ZnBe5Te6 (P3m1) / DFT (r2SCAN) / volume 23.6 Å^3/atom
Sc2Fe3Ga4(001) surface (Fmmm) / DFT (r2SCAN) / E_surf 0.94 J/m^2
Si13As9 (P2/m) / DFT (r2SCAN) / theoretical density 3.02 g/cm3 / E_compound − E_competing phases 29 meV/atom / cohesive energy (E_coh) 4.01 eV/atom
Tm6YS8 (Fm-3m) / r²SCAN with the coupling to phonons / r2SCAN Sommerfeld coefficient 14.11 mJ/(mol K²)
Sc3HfN4 (Pm-3m) / G0W0 from r²SCAN / G0W0 electron lifetime at 2 eV 7.0 fs / single-shot GW inelastic MFP of excited electrons at 2 eV 5.8 nm / single-shot GW inelastic MFP of excited electrons at 5 eV 1.1 nm
GeSi2 (P-3m1) / hybrid DFT (HSE06) / calculated minimum vertical gap between the valence and conduction bands 1.90 eV / bandgap calculated with spin–orbit coupling (SOC) 1.02 eV
Cs4Ti3SiB4O16 (I-42m) / DFT (r2SCAN) / volume 15.1 Å^3/atom
Ti2TaRe3 (P-3m1) / DFT (r2SCAN) / bulk modulus K 261 GPa